DFT (PBEsol) predicts that a neutral Al vacancy (next to 6 Al and 6 Ti) in TiAl2 (Cmcm) (36-atom cell) has an average outward relaxation of the first-neighbor shell around the defect of -0.005 Å and a largest displacement of a host atom of 0.029 Å.
DFT (PBEsol) gives a neutral cadmium vacancy (site 1 of 3) in ordered Cd0.75Zn0.25S (P3m1) (supercell of 32 atoms) an average outward relaxation of the first-neighbor shell around the defect of -0.128 Å and a largest displacement of a host atom of 0.154 Å.